Calculated properties

According to vdW-DF, ordered Mg0.25Cd0.75Te (No. 38) has an average volume per atom of 37 Å3/atom. At the r2SCAN level, Hf2CrN (No. 194) (remark: not the ground state) shows a formation energy from the elements of -0.8 eV/atom. At the HSE06 level, KCuS (No. 187) shows a calculated bandgap energy of 1.6 eV. At the r2SCAN level, AgZnVO4 (I-4) (+1.6% biaxial strain in the (100) plane) shows an average volume per atom of 15 Å3/atom. At the MACE-MPA-0 (machine-learned potential) level, Ba2LaTaO6 (No. 148) (+1.6% uniaxial deformation along [1-100]) (remark: doubtful: the cells may differ in a second way, such as a distortion that only some of them made, so their differences needn't come from the stated change) shows a lowest ω_opt(Γ) (< 0 if imaginary) of 62.06 cm-1. At the PBEsol level, K2ThGeSeS3 (No. 6) shows a lowest ω_opt(Γ) (< 0 if imaginary) of -81.37 cm-1, a direction-averaged optical dielectric constant of 6.346 and a direction-averaged n(0) of 2.519. According to r2SCAN, Y2Ir2Cu (Immm) has an average volume per atom of 20 Å3/atom. At the PBEsol level, TlCdRhBr6 (No. 149) shows a lowest ω_opt(Γ) (< 0 if imaginary) of 17.08 cm-1, a direction-averaged optical dielectric constant of 5.363 and a direction-averaged n(0) of 2.316. At the OFR2 level, LaYSiSe (No. 160) shows a calculated bandgap energy of 0.0 eV. According to SevenNet-0 (machine-learned potential), Ca3As2P (No. 189) (+0.75% uniaxial deformation along [0001]) has a lowest ω_opt(Γ) (< 0 if imaginary) of 72.35 cm-1. According to PBEsol, HgPbSn2S3Se (No. 6) has a bulk modulus B of 34 GPa. At the r2SCAN level, Na4Be4AsP3 (I4mm) (remark: doubtful) shows an electron effective mass of 0.44 m_0. According to PBEsol, CrMo2Pd6Zn3 (No. 65) (remark: not the ground state) has a formation energy from the elements of -0.3 eV/atom. According to r2SCAN, Sr5Se2S2Te (No. 8) has a direction-averaged optical dielectric constant of 4.675 and a direction-averaged n(0) of 2.162. At the PBEsol level, MgB2SeS3 (No. 8) shows a direction-averaged optical dielectric constant of 6.096 and a direction-averaged n(0) of 2.469. According to PBEsol, In3Al2SbSe6 (C2/m) has a bulk modulus B of 49 GPa.